Mg-Sc-Cu-Ag compound MgScCu2Ag2 (Imm2, No. 44) | WC (remark: doubtful: it includes the strain energy of another functional's geometry) | MgScCu4–MgScAg4 mixing energy (F-43m endmembers as reference) 30.85 meV/atom